{"compound": "reaction Ru(acac)3* → Ru(CH3C(O)CHC(CH2)O)(acac)2* + H* on Ru(0001) precovered with 1.3 acac per nm²", "system": "1.59 nm² cell, acac: acetylacetonate", "method": "rev-vdW-DF2", "remark": "this method missed its lab check on clean surfaces' barriers; any barrier to entering the layer is left out", "Ea,app (from the gas-phase reactant) [eV]": -2.25}
{"compound": "reaction Rh(acac)3* → Rh(CH3C(O)CHC(CH2)O)(acac)2* + H* on Rh(111) precovered with 1.3 acac per nm²", "system": "1.57 nm² cell, acac: acetylacetonate", "method": "r²SCAN+rVV10//rev-vdW-DF2", "remark": "the same calculation in rev-vdW-DF2 missed its lab check on clean surfaces' barriers; any barrier to entering the layer is left out; the slab's lower magnetic state isn't used", "Ea,app (from the gas-phase reactant) [eV]": -2.26}